DFT results

perovskite KNbO3, (110) film at -2% biaxial strain, space group Amm2 | r²SCAN+rVV10 (remark: not checked against measurements) | E(strained) − E(stress-free) 40.7 meV per formula unit | mean in-plane stress σ∥ (tension positive) -5.8 GPa
Ruddlesden-Popper Sr4Ti3O10, (001) film clamped to the lattice of LaNiO3, space group Cmce | DFT-PBEsol (remark: not checked against measurements; the Ruddlesden-Popper cell can't hold tilts that may lower it) | E(strained) − E(stress-free) 221.7 meV per formula unit | mean in-plane stress σ∥ (tension positive) -7.0 GPa | applied biaxial strain (positive for tension) -2.34 %